Computed values

PBEsol on HSE06 geometries gives Fe on Ga's site next to interstitial N in wurtzite GaN [P63mc] (charge +2, spin 2, about C1 symmetry, nucleus: N with 1 Fe at 1.93 Å and 3 Ga at 1.96 Å, 1.93 Å from the atom with the most spin) (remark: may be spin-contaminated) an isotropic ¹⁴N hyperfine coupling a of 4.20 MHz, an axial ¹⁴N hyperfine coupling b (A∥ = a + 2b) of 1.04 MHz, a quadrupole coupling eQVzz/h of ¹⁴N of -0.68 MHz and a net spin on the atom (in its Voronoi cell) of 0.231 electrons. r²SCAN on HSE06 geometries gives a Tc-on-Al substitution (Tc_Al) in AlN (charge -1, spin 5/2, about C3v symmetry, nucleus: N with 3 Al at 1.83 to 1.84 Å and 1 Tc at 2.15 Å, 2.15 Å from the atom with the most spin, mean of 3 alike) (remark: in a test radical the isotropic part was over 25% off the all-electron value) an isotropic ¹⁴N hyperfine coupling a of 3.66 MHz and an axial ¹⁴N hyperfine coupling b (A∥ = a + 2b) of -0.16 MHz. DD-PBE0 on HSE06 geometries gives the C-Be pair (C_N–Be_B) in BN [#216] (charge -1, spin 1/2, about C3v symmetry, nucleus: N with 4 B at 1.55 to 1.59 Å, 2.45 Å from the atom with the most spin, mean of 3 alike) an isotropic ¹⁴N hyperfine coupling a of 11.1 MHz, an axial ¹⁴N hyperfine coupling b (A∥ = a + 2b) of 2.79 MHz, a quadrupole coupling eQVzz/h of ¹⁴N of 0.08 MHz and a net spin on the atom (in its Voronoi cell) of 0.045 electrons.